Simulation summary

Pt2Ge2TeS (space group P21); PBEsol0; energy of mixing from PtGeTe and PtGeS in the P213 structure: 72.38 meV/atom